PBE run on (10-10)-oriented CdMgO2 surface (R-3m), slab thickness = 3.6 Å finished: conduction band minimum below the vacuum level = 4.47 eV
MACE-MPA-0+D3(BJ) (machine-learned potential) run on Hg2TeO4 (P2/c) finished: bulk modulus = 27 GPa
PBE run on KLaC4 (C2), neutral C vacancy (5-fold site), 24-atom cell, from the pure elements (remark: doubtful: it includes the strain energy of another functional's geometry) finished: E_form = 2.42 eV
PBEsol run on rutile nickel(II) fluoride, neutral interstitial F (F_i), 24 atoms/cell finished: total magnetization of the cell = 1 μ_B, largest atomic spin magnetic moment = 1.769 μ_B